an amorphous solid of 53.5% N, 46.5% Si by atoms, at 2.68 g/cm³
functional: r2SCAN+rVV10
remark: a learned potential made the glass
pressure in the simulation cell: -7.5 GPa

a-B₃₈N₃₈H₂₄ (3.210 g/cm3)
functional: r2SCAN+rVV10
remark: a learned potential made the glass; the glass is under strong stress
pressure in the simulation cell: 47.7 GPa

a-Si₇₃H₂₇ (2.090 g/cm3)
functional: r2SCAN+rVV10
remark: a learned potential made the glass
pressure in the simulation cell: 2.3 GPa

a-B₄₇N₄₆C₇ (3.114 g/cm3)
functional: r2SCAN+rVV10
remark: a learned potential made the glass; the glass is under strong stress
pressure in the simulation cell: 11.8 GPa